Calculated properties

H_O (one H on an O site) in amorphous In-Ga-Zn oxide with In:Ga:Zn = 2:1:2, avg. over sites | HSE06 (relaxed in HSE06) (remark: a learned potential made the glass; not checked against measurements; in r2SCAN it would probably ionise first at some sites) | lowest activation energy for one-step transfer of H from metal to oxygen forming OH, charge +1 1.27 eV